1. cubic LiTl2FeF6 (Fm-3m): DFT-PBEsol maximum atom-resolved spin moment 4.022 μ_B